Simulation summary

Calculations on La2MnRu3As4 (P-4m2) with r2SCAN yield a near-Fermi-level density of states (DOS, window half-width ≈ 0.2 eV) of 0.629 states/eV per atom, a spin polarization ratio near the Fermi energy of 1.72 % and a largest atomic spin magnetic moment of 3.836 μ_B. With mTASK, we obtain for FeIr2Mo (#123) a near-Fermi-level density of states (DOS, window half-width ≈ 0.2 eV) of 0.562 states/eV per atom and an average electron speed at the Fermi level of 4.750 10⁵ m/s. With r2SCAN, we obtain for Ag7Zn3 (C2/m) a near-Fermi-level density of states (DOS, window half-width ≈ 0.2 eV) of 0.236 states/eV per atom. With OFR2, we obtain for barium rhodate (#194) a near-Fermi-level density of states (DOS, window half-width ≈ 0.2 eV) of 0.556 states/eV per atom. With PBEsol, we obtain for CuGe2SrZn (#119) a near-Fermi-level density of states (DOS, window half-width ≈ 0.2 eV) of 0.234 states/eV per atom, an arithmetic mean of the Voigt and Reuss shear moduli of 45.52 GPa, a Hill Young's modulus E_H of 113.2 GPa, an elastic stiffness constant C11 of 142.3 GPa, an elastic stiffness constant C12 of 27.68 GPa and an elastic stiffness constant C13 of 47.25 GPa. With BLYP, we obtain for Fe3GaN (#63) (ε_biax = +1.5% in the (001) plane) a near-Fermi-level density of states (DOS, window half-width ≈ 0.2 eV) of 0.855 states/eV per atom, a spin polarization ratio near the Fermi energy of -46.95 % and a largest atomic spin magnetic moment of 1.975 μ_B. Calculations on Hg2MgSSe2 (#164) with SCAN+rVV10 yield a near-Fermi-level density of states (DOS, window half-width ≈ 0.2 eV) of 0.375 states/eV per atom. With WC, we obtain for GaRh6Ta (#123) a near-Fermi-level density of states (DOS, window half-width ≈ 0.2 eV) of 0.751 states/eV per atom. Calculations on IrMn7 (#225) with r2SCAN yield a near-Fermi-level density of states (DOS, window half-width ≈ 0.2 eV) of 0.729 states/eV per atom, a spin polarization ratio near the Fermi energy of -44.11 % and a largest atomic spin magnetic moment of 3.801 μ_B. Calculations on MgMo3 (#223) with MS-B86bl yield a near-Fermi-level density of states (DOS, window half-width ≈ 0.2 eV) of 0.800 states/eV per atom. With r2SCAN, we obtain for Au4Bi2Ca (#166) a near-Fermi-level density of states (DOS, window half-width ≈ 0.2 eV) of 0.339 states/eV per atom. Calculations on Ir2Ni (#164) (ε_biax = +1.5% in the (11-20) plane) with HSE12s yield a near-Fermi-level density of states (DOS, window half-width ≈ 0.2 eV) of 0.696 states/eV per atom, an average electron speed at the Fermi level of 6.355 10⁵ m/s, an E_strain of 12.64 meV atom⁻¹ and an average in-plane stress (tensile positive) of 10.12 GPa. With HSE06, we obtain for Cd2Ga3Zn3 (#155) (+3% biaxial (0001) strain at constant perpendicular cell length) (remark: doubtful) a near-Fermi-level density of states (DOS, window half-width ≈ 0.2 eV) of 0.254 states/eV per atom. With HSE12s, we obtain for Ca3CuN2O (#123) (+1% uniaxial strain parallel to [001]) a near-Fermi-level density of states (DOS, window half-width ≈ 0.2 eV) of 0.441 states/eV per atom, an E_strain of 0.972 meV atom⁻¹ and a uniaxial stress (+ tensile, − compressive) of 2.061 GPa. With PBEsol, we obtain for CN3NbV3 (#156) a near-Fermi-level density of states (DOS, window half-width ≈ 0.2 eV) of 0.712 states/eV per atom, a spin polarization ratio near the Fermi energy of -7.53 % and a largest atomic spin magnetic moment of 0.217 μ_B. With MGGAC, we obtain for GeRh4TiZn2 (#123) (ε_biax = -2% in the (001) plane) a near-Fermi-level density of states (DOS, window half-width ≈ 0.2 eV) of 0.228 states/eV per atom. Calculations on AlCo7 (#225) (+2.25% biaxial (001) strain at constant perpendicular cell length) with AM05 yield a near-Fermi-level density of states (DOS, window half-width ≈ 0.2 eV) of 1.427 states/eV per atom, a spin polarization ratio near the Fermi energy of -61.18 %, a largest atomic spin magnetic moment of 1.445 μ_B, an E_strain of 14.70 meV atom⁻¹ and an average in-plane stress (tensile positive) of 9.398 GPa. Calculations on PtTi3 (#223) with M11-L yield a near-Fermi-level density of states (DOS, window half-width ≈ 0.2 eV) of 1.301 states/eV per atom. Calculations on AuCu2GaSc4 (#166) with LDA yield a near-Fermi-level density of states (DOS, window half-width ≈ 0.2 eV) of 0.826 states/eV per atom. Calculations on Co2P2Zr (#164) with HSE06 yield a near-Fermi-level density of states (DOS, window half-width ≈ 0.2 eV) of 0.504 states/eV per atom. With LDA, we obtain for AsCa2Ni3 (#166) a near-Fermi-level density of states (DOS, window half-width ≈ 0.2 eV) of 0.559 states/eV per atom. With PBEsol, we obtain for Ag2AuS2 (#12) a near-Fermi-level density of states (DOS, window half-width ≈ 0.2 eV) of 0.149 states/eV per atom. Calculations on F6Rb2Ru (#164) (fixed Cs2RuF6 cell) with r2SCAN yield a near-Fermi-level density of states (DOS, window half-width ≈ 0.2 eV) of 0.614 states/eV per atom, a spin polarization ratio near the Fermi energy of -100 % and a largest atomic spin magnetic moment of 1.335 μ_B. Calculations on Zn2SSe (Pmmn) with PBEsol (remark: doubtful) yield a near-Fermi-level density of states (DOS, window half-width ≈ 0.2 eV) of 0.235 states/eV per atom. With LDA, we obtain for Ti3MoGe2 (P-3m1) a near-Fermi-level density of states (DOS, window half-width ≈ 0.2 eV) of 0.753 states/eV per atom. With LDA, we obtain for S2Se4TaTi2 (#8) (ε_biax = -1.5% in the (001) plane) a near-Fermi-level density of states (DOS, window half-width ≈ 0.2 eV) of 0.440 states/eV per atom. Calculations on anti-ThCr2Si2-type BiEr2O2 (#139) (pressurized to 2.5 GPa) with r2SCAN+SOC yield a near-Fermi-level density of states (DOS, window half-width ≈ 0.2 eV) of 0.857 states/eV per atom, a largest atomic spin magnetic moment of 2.723 μ_B and a maximum absolute local orbital moment of 2.664 μ_B. With PBEsol+SOC, we obtain for GdScSi (I4/mmm) a near-Fermi-level density of states (DOS, window half-width ≈ 0.2 eV) of 0.863 states/eV per atom, a largest atomic spin magnetic moment of 6.947 μ_B and a maximum absolute local orbital moment of 0.027 μ_B. Calculations on Co2LiSi (#225) (fixed Co2FeSi cell) with vdW-DF yield a near-Fermi-level density of states (DOS, window half-width ≈ 0.2 eV) of 0.714 states/eV per atom, an average electron speed at the Fermi level of 3.310 10⁵ m/s and a largest atomic spin magnetic moment of 0.000 μ_B. With rSCAN, we obtain for CuPtRuTa (#47) a near-Fermi-level density of states (DOS, window half-width ≈ 0.2 eV) of 0.189 states/eV per atom and an average electron speed at the Fermi level of 5.181 10⁵ m/s. With r2SCAN+D3(BJ)-ATM, we obtain for NbSbVZr (#139) a near-Fermi-level density of states (DOS, window half-width ≈ 0.2 eV) of 0.752 states/eV per atom. With HSE06, we obtain for PbSn2Te4Zn (#99) (pressurized to 6 GPa) a near-Fermi-level density of states (DOS, window half-width ≈ 0.2 eV) of 0.124 states/eV per atom.